Computed values

rev-vdW-DF2 gives the reaction Ru(chd)(CO)3* → Ru(cyclo[CH2CHCHCHCHCH])(CO)3* + H* on Al-terminated RuAl(100) precovered with 6.2 CH3 per nm² (1.61 nm² cell, chd: 1,3-cyclohexadiene) (remark: this method missed its lab check on clean surfaces' barriers; the barrier may be too high, as the path starts above the reactants' lowest state) a transition-state energy relative to the adsorbed reactant of 2.32 eV and a transition-state energy referenced to the vapor-phase reactant of 1.64 eV.
r2SCAN+rVV10 gives aniline adsorbed on bare GaP(110) (coverage 0.80 per nm², intact) a closest bonding distance of adsorbate N to surface Ga of 2.12 Å, a maximum change in C–N bond length upon adsorption of 0.048 Å, a maximum change in N–H bond length upon adsorption of 0.021 Å and a largest Δd(C-C) on adsorption of -0.010 Å.
ωB97X-D3(BJ) gives the reactant complex of the gas-phase ligand exchange Cu(iPr-amd) + SiH2Cl2 → CuH + SiHCl2N(C(CH3)(NCH(CH3)2))(CH(CH3)2) (singlet; iPr-amd: N,N'-diisopropylacetamidinate) an entropy change from the isolated reactants at 298 K and 1 bar of -191.9 J/(mol K), a bond length d_Cu–Cl of the additional bond between the two reacting species of 2.20 Å, a Mayer bond order of the extra copper–chlorine bond connecting the two reactant fragments of 0.59 and a net Hirshfeld charge on the first reactant moiety of 0.33 e.
PBEsol ΔSCF on r2SCAN+rVV10 geometries gives an O atom (bonded to C and Si; accepting an H bond from O) of intact adsorbed SiPh(OMe)3 on a-Al$_2$O$_3$ (7.2 OH/nm²) (coverage 0.45 per nm²) (remark: not checked against measurements; one small patch, and a learned potential made the glass; the surface is metastable, as it has a lower form) a core-level O 1s binding-energy shift (relative to O bonded to C and Si in gaseous SiPh(OMe)3) of 0.36 eV.
HSE06 on r2SCAN geometries predicts that one O atom replacing C at a (6,2) stacking fault (double Shockley type) on the (0001) plane of SiC in #186 (4H polytype, Zhdanov numbers counted towards the Si face, charge 0) (remark: not checked against measurements; a lower structure may be missing) has a segregation energy at the site closest to the fault plane (negative = bound) of -0.340 eV.
r2SCAN+rVV10 predicts that O-deficient, Tb-doped monoclinic ZrO$_2$ (P21/c), 18.8% of cation sites holding Tb and 4.69% of O sites empty for charge neutrality (stress-free, one quasi-random Zr26Tb6O61 cell) has a Bader charge of Tb (average) of 2.20 e, a Bader charge of Zr (average) of 2.67 e and a Bader charge of O (average) of -1.35 e.
HSE06 hybrid DFT gives Pb on Zn's site in zinc-blende ZnSe in F-43m (net spin 0 μB at charge +2 and 1 μB at charge +1) (remark: such values missed their lab check) a luminescence band width at 0 K for capture of an electron by the defect with charge +2 of 0.24 eV.
r2SCAN molecular dynamics predicts that the recoil ejection of Cl from the surface of bare NiAl(110) + 4.3 Cl/nm² (kick along the outward normal to the Cl atom, which has 1 Cl-Ni and 1 Cl-Al bonds to the surface and is outermost, 0.92 nm² cell at 0 K, one trajectory after a recoil of 4.006 eV) has a height gained by the chlorine atom after 13.01 fs of 0.59 Å, a height gained by the chlorine atom after 24.18 fs of 1.03 Å, a height gained by the chlorine atom after 39.81 fs of 1.56 Å, a height gained by the chlorine atom after 55.18 fs of 2.00 Å, a height gained by the chlorine atom after 76.79 fs of 2.53 Å and a height gained by the chlorine atom after 100.16 fs of 3.03 Å.
HSE06 hybrid DFT gives the germanium-hafnium pair (Ge$_{Al}$–Hf$_{Al}$) in 2H-AlN (in its lowest form at each charge) (remark: not checked against measurements) a change in charged-state formation energy at E$_F$ = VBM, q = -1, hydrostatic ΔV/V = -1.5% of 310 meV, a change in charged-state formation energy at E$_F$ = VBM, q = -1, hydrostatic ΔV/V = +1.5% of -305 meV, a ΔE$_{form}$ (-2% biaxial strain, (001) plane, q = -1, E$_F$ at VBM) of 727 meV, a ΔE$_{form}$ (+2% biaxial strain, (001) plane, q = -1, E$_F$ at VBM) of -760 meV, a change in defect formation energy at -1% strain under uniaxial stress along [100] for charge state -1, most favorable orientation, Fermi level at the VBM of 131 meV and a change in defect formation energy at +1% strain under uniaxial stress along [100] for charge state -1, most favorable orientation, Fermi level at the VBM of -140 meV.
binary-encounter-Bethe (BEB) theory on G0W0 levels//ωB97X-D3(BJ) gives gaseous Au(CO) (name: carbonylgold) (remark: not checked against measurements) a total EI cross section (8 eV) of 0.0384 Å², a total EI cross section (10 eV) of 0.327 Å², a total EI cross section (12 eV) of 0.833 Å², a total EI cross section (15 eV) of 2.10 Å², a total EI cross section (20 eV) of 4.08 Å² and a total EI cross section (30 eV) of 6.92 Å².
RPBE on r2SCAN geometries gives indium diffusion by exchange with a vacancy in Ta$_2$AlC in #194 (on Al's site, paired with a vacancy of Al) (remark: not checked against measurements; activation energies built on it missed their lab check) a migration barrier within the (001) plane of 0.64 eV and a highest saddle-point energy for solute jumps, relative to the most stable solute–vacancy pair of 0.55 eV.
transition-state theory on r2SCAN+rVV10 predicts that the reaction MeOH → OMe* + H* (dissociative adsorption) on bare InP(110) (1.47 nm² cell) (remark: this method missed its lab check on barriers) has a lg(r/s⁻¹) per free surface site, gas → TS, 1 Torr, 200 °C of -1.8, a lg(r/s⁻¹) per free surface site, gas → TS, 1 Torr, 300 °C of -1.2, a lg(r/s⁻¹) per free surface site, gas → TS, 1 Torr, 400 °C of -0.7, a log10(k/s⁻¹) from the adsorbed state at 100 °C of -4.7, a log10(k/s⁻¹) from the adsorbed state at 200 °C of -1.1 and a log10(k/s⁻¹) from the adsorbed state at 300 °C of 1.4.
r2SCAN on r2SCAN+rVV10 geometries predicts that the reaction Si-Si + H2S → Si-SH + H-Si of one molecule with one Si-Si bond in hydrogenated a-Si containing 10 atomic percent hydrogen (represented by H$_{12}$Si$_{108}$) (at one 2.41 Å bond picked as typical, with the attacked Si bonded to 4 Si, and the leaving Si to 4 Si at angles of 90°, 107° and 118° to the bond) (remark: not checked against measurements; a learned potential made the glass; some cells of the glass have a lower form) has a ΔE(free molecule + empty glass → pre-reaction complex) of 0.73 eV.
RPBE on rescaled r2SCAN geometries predicts that the Si-H pair (Si on Al's site and interstitial H) in Al in Fm-3m (108-site supercell, 1.91 Å apart, sharing no host neighbours, H beside 3 Al) (remark: not checked against measurements) has a pair binding energy (positive when binding is favorable) of -0.053 eV.
G0W0@ωB97X-D3(BJ)//ωB97X-D3(BJ) predicts that gaseous Ni(CO)3(py) (name: tricarbonyl(pyridine)nickel) (remark: not checked against measurements) has a vertical ionization energy from occupied level 19 (counted from the HOMO, degenerate levels as one) of 21.2 eV, a vertical ionization energy from occupied level 20 (counted from the HOMO, degenerate levels as one) of 24.8 eV, a vertical ionization energy from occupied level 21 (counted from the HOMO, degenerate levels as one) of 25.9 eV, a vertical ionization energy from occupied level 22 (counted from the HOMO, degenerate levels as one) of 29.8 eV and a vertical ionization energy from occupied level 23 (counted from the HOMO, degenerate levels as one) of 34.2 eV.
G0W0 from r2SCAN + r2SCAN relaxation energies predicts that cerium at the magnesium position in normal spinel MgAl$_2$O$_4$ (remark: less sure for a partly filled d or f shell; the host's gap may be too narrow; a doubtful quasiparticle; not converged with the cell's size; not checked against measurements) has a (+2/+1) level relative to the valence band maximum of 3.03 eV.
LAK on r2SCAN geometries gives an O atom (bonded to 2 Ga and 1 Zn at 1.83 to 1.94 Å) in a-InGaZnO (In:Ga:Zn = 1:4:1) (defect-free, quenched sample 6) (remark: such values missed their lab check; a learned potential made the glass) a ¹⁷O NMR quadrupolar coupling parameter C_Q of 4.51 MHz.
HSE06 hybrid DFT gives an N atom (bonded to 3 Si at 1.68 to 1.75 Å; 2.7 Å from the defect's centre; 1.4 Å into the amorphous Si3N4 from the interface) at an N dangling bond (backed by two Si) with Se in place of the N (charge -2; 3.7 Å into the amorphous Si3N4 from the interface) in a stack of SiO$_2$/Si$_3$N$_4$ (remark: one small model of the interface; atoms move off their sites) an IAO partial charge on N in the ground state of -1.13 e.
HISS gives silicon at the hafnium position in HfO$_2$ in #29 (net spin 1 μB at charge +1 and 0 μB at charge 0) a ΔQ (+1/0) of 4.51 amu^½ Å and a largest atomic displacement between the +1 and 0 charge states of 0.38 Å.
PW6B95-D3(BJ)//ωB97X-D3(BJ) predicts that the reactant complex of the gas-phase abstraction Co(tmeda)Cl2 + OH → Co(CH3N(CH2)CH2CH2N(CH3)CH3)Cl2 + H2O (triplet; tmeda: tetramethylethylenediamine) (remark: not checked against measurements; spin-contaminated) has an enthalpy minus the summed enthalpies of the isolated reactants, all at 298 K of -130.4 kJ/mol.
HSE06 hybrid DFT gives rhodium at the zinc position in zinc-blende ZnS a most positive thermodynamically stable charge state of 1 e and a lowest stable charge state of -1 e.
HISS gives a near-interface V_O–F complex for Hf$_{0.5}$Zr$_{0.5}$O$_2$/SiO$_2$ on Si(001) (0.1 Å into the amorphous SiO2 from interface 2, the first interface of SiO2 with Hf0.5Zr0.5O2) (remark: one site in one model; not checked against measurements) a passivation reaction energy ΔE$_r$ (products minus reactants, F$_2$ molecules as the atom reservoir, E$_F$ at mid-gap of Si) of -6.10 eV and an E(products) − E(reactants) for passivation by HF yielding 1/2 H$_2$, with ε$_F$ at silicon midgap of -3.06 eV.
rev-vdW-DF2 predicts that the band of the Mo-N stretch of N bonded to two C and Mo (3 modes per cell) at the reacting site after the step O-H* + Mo(NMe2)4 → O-Mo(NMe2)3* + HNMe2 on α-cristobalite SiO2(101) with 4.9 single silanols per nm² (1.6 nm² cell) (remark: such values missed their lab check in r2SCAN+rVV10; the product may have lower forms; less sure, as it couples to atoms that were held) has a mean harmonic wavenumber weighted by IR intensity of 532 cm^-1.
RPBE gives Si diffusion along the coincident-site Rh(111)/Al$_2$O$_3$(0001) heterointerface (Al-terminated α-Al$_2$O$_3$) (matched at 3:1 surface cells, rotated by 30°, Al2O3 strained by -2.2% and -2.2%) (remark: the same calculation in r2SCAN missed its lab check; an idealized interface; the cell's two interfaces act on each other across the thin layer) a ΔE$_{sub}$ of Si relative to the most stable Si state there of 0.08 eV, an energy of the Si–vacancy complex on Rh sites above the most stable Si configuration there of 0.97 eV and a Si interstitial(cy) energy relative to the Si ground-state configuration there of 0.00 eV.
r2SCAN on r2SCAN+rVV10 geometries predicts that an O atom (in C4O4W; bonded to C; one of 3 alike) of the adsorbed product of the step W(CO)5* → W(CO)4* + CO* (earlier: W(CO)6 dissociates at its bond to CO) on bare Co(0001) (coverage 1.19 per nm²) (remark: the product may have lower forms; a charge-transfer final state, so the main line may lie higher) has an atoms-in-molecules (AIM) charge on O with the core vacancy present and its charge counted of -0.71 e and a number of electrons gained by the adsorbate on core-hole formation from Bader analysis, which overestimates the charge transfer of 0.91.
PBEsol ΔSCF on r2SCAN+rVV10 geometries gives a Si atom (in ClSi; bonded to Cl, and to 4 Ta of the surface) of reacted Si2Cl6 (split into ClSi (on Ta), 5 × Cl (on Ta) and Si (on Ta)) on bare Ta(110) (coverage 0.81 per nm²) (remark: not checked against measurements; other products may be lower) a vacuum-referenced Si 2p3/2 binding-energy shift (work function of the adsorbate-free surface added) vs. gas-phase Si$_2$Cl$_6$ (Si bonded to 3 Cl and Si) of -5.04 eV.
HISS gives a vacancy on the yttrium sublattice in cubic Y$_2$O$_3$ (on the Y site with 6 O neighbours at a mean 2.28 Å, net spin 0 μB at charge -1 and 1 μB at charge -2, in a metastable form at charge -2) (remark: one charge is never the lowest (negative U); a lower electronic state was found; one vibration describes it poorly; such values missed their lab check) a S$_{HR}$ in charge state -1, from the geometry of charge state -2 of 30, an effective phonon energy ħΩ in charge state -1, along the -1/-2 configuration coordinate of 118 meV and an effective phonon energy ħΩ in charge state -2, along the -1/-2 configuration coordinate of 42 meV.
ωB97M-V//ωB97X-D3(BJ) predicts that gaseous CoCp(SMe2) (name: (cyclopentadienyl)(dimethyl sulfide)cobalt) has a Co 3d AO contribution to the ionized MO (vertical ionization) of 91 %, a C 2p AO contribution to the ionized MO (vertical ionization) of 6 % and a √⟨r²⟩ of the orbital emptied upon vertical ionization of 1.0 Å.
HSE06 on r2SCAN geometries gives an O atom (bonded to 3 Ga; 3.76 Å from the defect) at an O vacancy (charge 0; the missing O was bonded to 4 Ga; nearest metals Ga at 2.0 Å, Ga at 2.1 Å, Ga at 2.3 Å, Ga at 2.3 Å and Ga at 3.1 Å) in a-Ga$_2$O$_3$ (remark: such values missed their lab check; a learned potential made the glass) a ¹⁷O NMR quadrupolar coupling parameter C_Q of 4.80 MHz.
HSE06 on r2SCAN geometries predicts that an In atom (bonded to 4 O; 2.52 Å from the defect) at two interstitial H from a split H2 (charge 0; as one H on metal and a hydroxyl; the metals nearest to either H are Zn at 1.9 Å, In at 1.9 Å, Ga at 2.4 Å, In at 2.5 Å and Zn at 3.2 Å) in amorphous InGaZnO4 of low density (4.75 g/cm³) (remark: such values missed their lab check, which had only other elements; a learned potential made the glass; the sign means little, as η is near 1) has a QCC C_Q for In-115 of -347 MHz.
ωB97M-V//ωB97X-D3(BJ) gives the gas-phase dissociation BMe2(NMe2)⁺ → BMe2 + NMe2⁺ (rearranged) (remark: not checked against measurements) an energy of dissociation at 0 K of 2.69 eV.
GGA-PBEsol gives hafnium diffusion along the (11$\bar{2}$1)[1$\bar{1}$00] symmetric tilt grain boundary in hexagonal close-packed ruthenium (remark: the same calculation in r2SCAN missed its lab check) a diffusion activation energy along [1$\bar{1}$00], including any defect formation of 3.47 eV, a diffusion activation energy along [11$\bar{2}$$\bar{6}$], including any defect formation of 3.51 eV, a change in diffusion activation energy from bulk to boundary (direction of lowest activation energy) of -1.65 eV and an activation energy in the easiest direction minus the bulk value, plus the segregation energy of -2.17 eV.